Computed values

PBE0-D3(BJ)//ωB97X-D3(BJ) predicts that the gas-phase dissociative ionization e⁻ + Si(GeH3)(OMe)3 → Si(OMe)3⁺ + GeH3 + 2 e⁻ (remark: not checked against measurements) has a minimum energy thermochemically required for the reaction at 0 K of 9.39 eV.
ωB97M-V//ωB97X-D3(BJ) predicts that the gas-phase dissociative ionization e⁻ + CuCl(CO) → CuCl + CO⁺ + 2 e⁻ (remark: not checked against measurements) has a minimum energy thermochemically required for the reaction at 0 K of 15.81 eV.
PBE0-D3(BJ)//ωB97X-D3(BJ) predicts that the gas-phase dissociative electron attachment e⁻ + AlMe2(PH3) → AlMe(PH3)⁻ + CH3 (remark: not checked against measurements) has a minimum energy thermochemically required for the reaction at 0 K of 2.04 eV.
B2GP-PLYP-D3(BJ)//ωB97X-D3(BJ) gives dissociative electron capture by gaseous SnF2(NH2) to give SnF(NH2)⁻ and atomic fluorine (remark: not checked against measurements) a minimum energy thermochemically required for the reaction at 0 K of 2.32 eV.
r²SCAN-D4//ωB97X-D3(BJ) gives the gas-phase dissociative ionization e⁻ + SnHMe → SnH + CH3⁺ + 2 e⁻ (remark: not checked against measurements) a minimum energy thermochemically required for the reaction at 0 K of 12.26 eV.
r²SCAN-D4//ωB97X-D3(BJ) predicts that dissociative ionization of gas-phase CHF2I by electron impact to give CHFI⁺ + F + 2e⁻ has a minimum energy thermochemically required for the reaction at 0 K of 13.02 eV.
r²SCAN-D4//ωB97X-D3(BJ) gives the gas-phase reaction e + RuF(CO) → Ru(CO) + F⁺ + 2e (remark: not checked against measurements) a minimum energy thermochemically required for the reaction at 0 K of 21.94 eV.
CCSD(T)//ωB97X-D3(BJ) predicts that dissociative electron capture by gaseous GaCl(OH2) to give Ga(OH2) + Cl⁻ (remark: not checked against measurements) has a minimum energy thermochemically required for the reaction at 0 K of 1.30 eV.
r²SCAN-D4//ωB97X-D3(BJ) predicts that the electron-impact fragmentation of SnFBr gas into the cation SnBr⁺ and the atomic anion F⁻ (remark: not checked against measurements) has a minimum energy thermochemically required for the reaction at 0 K of 8.95 eV.
B2GP-PLYP-D3(BJ)//ωB97X-D3(BJ) predicts that the gas-phase dissociative ionization e⁻ + ZrCl3(NHMe) → ZrCl2(NHMe) + Cl⁺ + 2 e⁻ (remark: not checked against measurements) has a minimum energy thermochemically required for the reaction at 0 K of 17.93 eV.
B2GP-PLYP-D3(BJ)//ωB97X-D3(BJ) gives the gas-phase ion-pair formation e⁻ + GeOF → GeF⁺ + O⁻ + e⁻ (remark: not checked against measurements) a minimum energy thermochemically required for the reaction at 0 K of 9.92 eV.
B2GP-PLYP-D3(BJ)//ωB97X-D3(BJ) predicts that dissociative electron capture by gaseous SiH2F to give SiHF + H⁻ (remark: not checked against measurements) has a minimum energy thermochemically required for the reaction at 0 K of 1.97 eV.